DFT results

Compound	Space group	Functional	Remark	Magnetic moment per atom [μB/atom]
Al1 S3 Se1 V1	#1	r²SCAN+rVV10	the magnetic order is undecided	0.03